[AM05] W2Al2S5O3 (space group P1): E_form = -1.13 eV/atom
[DFT-HSE06] BaBiAs (barium bismuth arsenide) (space group P21/m), cell parameters taken from BaSbAs: computed Eg = 0.00 eV
[DFT-r2SCAN] MgCd3F8 (space group Immm): V/N = 14.1 Å3/atom
[DFT-PBEsol] Ag-La-Cu-Ga compound AgLaCuGa2 (space group I-4m2): C33 = 119.2 GPa, C44 = 32.97 GPa, intraband plasma frequency ωp (isotropic average) = 5.327 eV, basal-plane Drude plasma energy ħω_p = 4.935 eV, bare c-axis plasma frequency ωp,c = 6.036 eV, mean ρ0 × λ over crystal directions = 11.58 10⁻¹⁶ Ω m²